{"formula": "Cd3HgSeS3", "sg": "Pm", "xc": "DFT (r2SCAN)", "reciprocal of the direction-averaged inverse hole effective mass [m_0]": 0.271}